| crystal | space group | system | method | remark | result |
|---|---|---|---|---|---|
| zirconium carbide (ZrC) | No. 225 | tungsten at an interstitial site (W$_{i}$) | r2SCAN meta-GGA | - | Bader charge on W 1.14 e; local magnetic moment on W 0 μB; defect relaxation volume 28.7 Å³; shortest W-C interatomic distance 1.98 Å; shortest W-Zr interatomic distance 2.52 Å |
| B3-type GaN with cation-site occupancies of 4.17% Sr and 4.17% Zr | - | stress-free, Ga$_{44}$Sr$_{2}$Zr$_{2}$N$_{48}$ SQS supercell, one configuration | HSE06 on r2SCAN+rVV10 geometries | this method missed its lab check | theoretical energy gap (counting any defect levels) 2.33 eV |
| hydroxylated α-Al2O3(0001), with 15.3 bridging OH per nm² | - | reaction O-H* + (O)2Al(OiPr)* → (O)3Al* + iPrOH (later ligand exchange; following O-H* + AlMe2(OiPr) → O-AlMe(OiPr)* + CH4 and then O-H* + O-AlMe(OiPr)* → (O)2Al(OiPr)* + CH4; the grafted Al is bonded to two O and one OH of the surface), 1.37 nm² cell | transition-state theory on ωB97M-V//r2SCAN+rVV10 | r2SCAN+rVV10 missed its lab check on barriers; the products lie above the transition state | base-10 logarithm of the barrier-crossing rate constant in s⁻¹ at 100 °C 2.9; base-10 logarithm of the barrier-crossing rate constant in s⁻¹ at 200 °C 5.0; base-10 logarithm of the barrier-crossing rate constant in s⁻¹ at 300 °C 6.4; base-10 logarithm of the barrier-crossing rate constant in s⁻¹ at 400 °C 7.4 |
| Si:S (Fd-3m, [S] = 3.9×10²⁰ cm⁻³, 0.781% of Si sites) | - | neutral dopants on a regular lattice, r2SCAN cell of the dopant-free crystal, SOC off | HSE06 on r2SCAN geometries | not checked against measurements; its carriers are neither clearly free nor bound | ΔE$_{V}$ on doping (host-core aligned) -0.042 eV; Bloch spectral weight of the VB edge 97 %; S contribution to the valence band maximum 0.6 % |
| a-In–Ga–Zn–O with cation ratio In:Ga:Zn = 2:1:1 | - | O atom (neighbours Zn at 1.87 Å (which has 4 O), Ga at 1.95 Å (5 O), Zn at 2.07 Å (4 O), In at 2.28 Å (5 O); 2.17 Å from the defect) at an O vacancy (charge +2; the missing O was bonded to 1 In, 1 Ga and 2 Zn; nearest metals Zn at 1.9 Å, Ga at 2.0 Å, In at 2.0 Å, Zn at 2.7 Å and Zn at 3.7 Å), broadening width 1 eV, energies corrected to reproduce the experimental peak in ZnO | LAK with a full core hole on r2SCAN geometries | such values missed their lab check; a learned potential made the glass; includes a lasting rearrangement of the glass | O K-edge absorption onset at a cross section of 0.25 Mb 531.75 eV; E$_{centroid}$ (O K-edge XAS, 528–548 eV) 538.66 eV; E$_{peak}$ (O K-edge XAS, peak 1 of 2) 534.7 eV; absorption peak position E$_{peak}$ at the O K edge (peak 2 of 2) 545.1 eV |
| bixbyite In2O3 | Ia-3 | Te on O's site, net spin 0 μB at charge +4 and 1 μB at charge +3 | DD-r2SCAN + one-dimensional multiphonon theory with HSE06 coupling | it has rearranged away from the named sites; one charge is never the lowest (negative U); from an extrapolated curve; near or past the s-wave limit, so it only shows fast capture; such values missed their lab check badly, and real capture can be far faster | direct MPE electron capture cross section at room temperature (initial charge +4) 6.4e-13 cm² |
| wurtzite GaN | P63mc | Be on Ga's site next to Ca on Ga's site, net spin 1 μB at charge -1 and 0 μB at charge -2 | r2SCAN meta-GGA | the pair isn't bound at some charges; from an extrapolated curve; such barriers missed their lab check, and real ones can be far lower | classical hole capture barrier at charge -2 from the configuration coordinate diagram 0.24 eV |
| pristine Mo(110) | - | C atom (bonded to H and 2 C, and to Mo of the surface; one of 2 alike) of intact adsorbed Pt(MeCp)Me3, adsorbate coverage of 0.89 per nm² | r2SCAN on r2SCAN+rVV10 geometries | partly dissociated, with a bond stretched by over 18% | CLS_max − CLS_min for C 1s over like atoms (initial state) 0.05 eV |
| antipolar orthorhombic (Pbca) ZrO2 with Sr on 3.12% of the cation sites and Mo on 3.12% of the cation sites | - | stress-free, one quasi-random Zr30SrMoO64 cell | r2SCAN+rVV10 | - | mean Sr charge state from Bader partitioning, positive for electron loss 1.59 e; mean Zr charge state from Bader partitioning, positive for electron loss 2.69 e; mean Mo charge state from Bader partitioning, positive for electron loss 2.85 e; mean O charge state from Bader partitioning, positive for electron loss -1.33 e |
| Rh(cyclo[CH2CH2CHCHCH2CHCHCH])Cp adsorbed on Rh(100) | - | - | optB88-vdW//rev-vdW-DF2 | the same calculation in rev-vdW-DF2 missed its lab check; an adsorbate's ring lies on the surface, and has nearly left its metal | formation energy E$_{f}$ with respect to solid rhodium and gaseous CH$_{4}$ and H$_{2}$ 10.89 eV |
| gas-phase reaction AlH2Me → AlH2 + Me | - | - | a collision-limit estimate on ωB97M(2)//PBE0-D3(BJ) | not checked against measurements | upper bound on log10(k∞/s⁻¹) at 200 °C -21.3; upper bound on log10(k∞/s⁻¹) at 300 °C -14.6; upper bound on log10(k∞/s⁻¹) at 400 °C -9.8 |
| Cu on the Si site at the (114)[1$\bar{1}$0] symmetric tilt grain boundary in C11b MoSi$_{2}$ | - | area per solute atom of 0.81 nm² | RPBE | not checked against measurements | energy of the solute at its most stable segregation site minus that on a substitutional site in bulk MoSi$_{2}$ -1.16 eV |
| ferroelectric LiNbO3 | R3c | vanadium (V, which isn't a vacancy) on Nb's site | DD-RSH-CAM | - | minimum V–O interatomic distance in charge state 0 1.68 Å; V off-site displacement, q = 0 0.09 Å; minimum V–O interatomic distance in charge state -1 1.69 Å; V off-site displacement, q = -1 0.07 Å; minimum V–O interatomic distance in charge state -2 1.98 Å; V off-site displacement, q = -2 0.08 Å |
| β-Si$_{3}$N$_{4}$(0001) surface terminated with 6.0 OH and 6.0 NH per nm² | - | band of the Si-O stretch of OH bonded to Si (the higher in wavenumber of 2 such; one mode per cell), A$_{cell}$ = 1.5 nm² | rev-vdW-DF2 | - | average length of the stretching bonds 1.645 Å |
| Mo_Ni at the Σ3 (111)[1$\bar{1}$0] STGB in CsCl-type NiAl | - | area per solute atom of 0.57 nm² | r2SCAN meta-GGA | not checked against measurements; the fracture surfaces are metastable | free surface segregation energy E$_{seg}$ (bulk NiAl substitutional reference, solute in its lowest-energy site on either fracture surface, exothermic negative) -0.35 eV |
| gas-phase protolysis Mo((CH3)3CN)2(N(CH3)2)2 + CH3CH(CH3)OH → Mo(CH3CH(CH3)O)((CH3)3CN)2(N(CH3)2) + HN(CH3)2 | - | - | ωB97X-D3(BJ) | - | entropy of activation at 298 K and 1 bar (singlet pathway, from separated reactants) -228.8 J/(mol K); ZPVE term in the enthalpy barrier for the singlet channel with respect to infinitely separated reactants 0.8 kJ mol⁻¹ |